DFT results

ZrMo (P4/nmm) by r²SCAN → resistivity times mean free path along worst axis 13.8 ×10⁻¹⁶ Ω m²